Simulation summary

Task: estimate the PBEsol result for ScAlPAs (Cm).
Answer: CBM effective mass 1.45 m₀